According to r2SCAN, NbO2F [R3m] has a r2SCAN high-frequency relative permittivity of 3.11.